{"compound": "potassium calcium tin oxide K2CaSnO4", "space_group": "P2/m", "system": "neutral V_K (site 2 of 2), pure-element reservoirs, 32-atom supercell", "method": "PBEsol", "formation energy E_f [eV]": 3.42}
{"compound": "intermetallic CrNi2", "space_group": "I4/mmm", "system": "neutral V_Ni, 27-atom supercell, Ni-rich conditions", "method": "r²SCAN", "formation energy E_f [eV]": 1.99}
{"compound": "CrPt6Sb", "space_group": "P4/mmm", "system": "neutral Cr vacancy, 32-atom cell, from the pure elements", "method": "SevenNet-0 (machine-learned potential)", "formation energy E_f [eV]": 1.22}
{"compound": "Ti10NiSnSb4", "space_group": "C2", "system": "neutral Ni-on-Ti antisite (15-fold site), 32-atom cell, from the pure elements", "method": "HSE06", "remark": "doubtful: it includes the strain energy of another functional's geometry", "formation energy E_f [eV]": 1.11}
{"compound": "calcium palladium rhodium germanide CaPdRhGe2", "space_group": "I-4m2", "system": "neutral Ca_i, pure-element reservoirs, 25-atom supercell", "method": "HSE06", "remark": "doubtful: it includes the strain energy of another functional's geometry", "formation energy E_f [eV]": 3.90}
{"compound": "C3Hf2NTa2", "space_group": "Pmmm", "system": "neutral N_C (next to 2 Hf and 4 Ta), pure-element reservoirs, 32-atom supercell", "method": "PET-MAD-S 1.6 (machine-learned potential)", "formation energy E_f [eV]": -0.90}
{"compound": "BiC2O3", "space_group": "C2/m", "system": "neutral V_O (1-fold site), pure-element reservoirs, 36-atom supercell", "method": "r²SCAN+rVV10", "remark": "doubtful: it includes the strain energy of another functional's geometry", "formation energy E_f [eV]": 4.04}
{"compound": "BaPt2As2", "space_group": "I4/mmm", "system": "neutral Ba vacancy, 30-atom cell, from the pure elements", "method": "r²SCAN", "formation energy E_f [eV]": 4.33}
{"compound": "C3Si4Sn3", "space_group": "P1", "system": "neutral V_C (site 3 of 3), pure-element reservoirs, 30-atom supercell", "method": "PBEsol", "formation energy E_f [eV]": -2.46}
{"compound": "scandium zinc nitride Sc3ZnN", "space_group": "Imma", "system": "neutral Zn_N, pure-element reservoirs, 30-atom supercell", "method": "r²SCAN", "formation energy E_f [eV]": 8.38}
{"compound": "LaPt2ZnSi", "space_group": "P4/nmm", "system": "neutral C interstitial, 30-atom cell, from the pure elements", "method": "PBEsol", "formation energy E_f [eV]": 1.74}
{"compound": "CdS2Se2Zn3", "space_group": "P-4m2", "system": "neutral Cd_i, pure-element reservoirs, 32-atom supercell", "method": "AM05", "remark": "doubtful: it includes the strain energy of another functional's geometry", "formation energy E_f [eV]": 3.07}
{"compound": "cadmium zinc telluride CdZn3Te4", "space_group": "R3m", "system": "neutral Cu_i, pure-element reservoirs, 32-atom supercell", "method": "MACE-MPA-0 (machine-learned potential)", "formation energy E_f [eV]": 1.12}
{"compound": "gallium aluminum antimonide GaAl5Sb6", "space_group": "R3", "system": "neutral Sb_Ga, pure-element reservoirs, 48-atom supercell", "method": "optB88-vdW", "remark": "doubtful: it includes the strain energy of another functional's geometry", "formation energy E_f [eV]": 1.77}
{"compound": "intermetallic VFeRh14", "space_group": "P4/mmm", "system": "neutral v_Rh (site 4 of 5), pure-element reservoirs, 32-atom supercell", "method": "r²SCAN", "formation energy E_f [eV]": 2.15}
{"compound": "Hf5In3", "space_group": "Cmmm", "system": "neutral Hf vacancy (site 3 of 3), 32-atom cell, Hf-rich", "method": "r²SCAN", "formation energy E_f [eV]": 1.76}
{"compound": "yttrium scandium arsenide Y2ScAs2", "space_group": "P4/mbm", "system": "neutral V_Y, pure-element reservoirs, 30-atom supercell", "method": "MACE-MPA-0 (machine-learned potential)", "formation energy E_f [eV]": 2.30}
{"compound": "Ge3Sb2SeTe5", "space_group": "Cm", "system": "neutral Cu_i, pure-element reservoirs, 33-atom supercell", "method": "r²SCAN+rVV10", "formation energy E_f [eV]": 1.17}
{"compound": "InTaO4", "space_group": "Pnc2", "system": "neutral Ta-on-In antisite, 24-atom cell, from the pure elements", "method": "LDA", "remark": "doubtful: it includes the strain energy of another functional's geometry", "formation energy E_f [eV]": -0.98}
{"compound": "zirconium niobium phosphide ZrNb2P", "space_group": "Cmcm", "system": "neutral Zr_Nb, pure-element reservoirs, 24-atom supercell", "method": "r²SCAN", "formation energy E_f [eV]": 0.16}
{"compound": "barium indium antimonide BaIn2Sb", "space_group": "P4mm", "system": "neutral Sb_In, pure-element reservoirs, 32-atom supercell", "method": "r²SCAN+D4", "formation energy E_f [eV]": 0.70}
{"compound": "yttrium scandium nitride YScN2", "space_group": "C2", "system": "neutral V_Sc (site 3 of 3), pure-element reservoirs, 36-atom supercell", "method": "r²SCAN+D3(BJ)-ATM", "formation energy E_f [eV]": 9.51}
{"compound": "Al2BInN4", "space_group": "P-42m", "system": "neutral Li_i, pure-element reservoirs, 64-atom supercell", "method": "r²SCAN", "formation energy E_f [eV]": 1.37}
{"compound": "ZrTe", "system": "neutral Zr-on-Te antisite in a sheet, 36-atom cell, Zr-rich", "method": "r²SCAN", "formation energy E_f [eV]": 1.57}
{"compound": "intermetallic SrCa2YPd", "space_group": "P4/mmm", "system": "neutral V_Ca (site 2 of 2), pure-element reservoirs, 30-atom supercell", "method": "PET-MAD-S 1.6 (machine-learned potential)", "formation energy E_f [eV]": 0.92}
{"compound": "C6Cs2FeMgN6", "space_group": "Fm-3m", "system": "neutral V_N, pure-element reservoirs, 32-atom supercell", "method": "r²SCAN", "remark": "doubtful: it includes the strain energy of another functional's geometry", "formation energy E_f [eV]": 5.37}
{"compound": "scandium cadmium zinc oxide Sc4CdZnO8", "space_group": "F-43m", "system": "neutral H_i, pure-element reservoirs, 28-atom supercell", "method": "r²SCAN", "formation energy E_f [eV]": 2.27}
{"compound": "HfTa3Nb2N6", "space_group": "P3m1", "system": "neutral Hf vacancy, 48-atom cell, from the pure elements", "method": "HSE06", "remark": "doubtful: it includes the strain energy of another functional's geometry", "formation energy E_f [eV]": 1.42}
{"compound": "lanthanum lead selenide La5Pb3Se", "space_group": "P6_3/mcm", "system": "neutral Se_i, pure-element reservoirs, 36-atom supercell", "method": "PBEsol", "formation energy E_f [eV]": -1.39}
{"compound": "BaGa3Si", "space_group": "I4mm", "system": "neutral Ga-on-Si antisite, 45-atom cell, from the pure elements", "method": "r²SCAN+SOC", "remark": "doubtful: it includes the strain energy of another functional's geometry", "formation energy E_f [eV]": -0.44}
{"compound": "scandium platinum selenide Sc6PtSe2", "space_group": "P-62m", "system": "neutral V_Sc (11-fold site), pure-element reservoirs, 27-atom supercell", "method": "r²SCAN+SOC", "remark": "doubtful: it includes the strain energy of another functional's geometry", "formation energy E_f [eV]": 1.00}
{"compound": "CNTaTi", "space_group": "R3m", "system": "neutral V_C, pure-element reservoirs, 28-atom supercell", "method": "vdW-DF-cx", "remark": "doubtful: it includes the strain energy of another functional's geometry", "formation energy E_f [eV]": 1.59}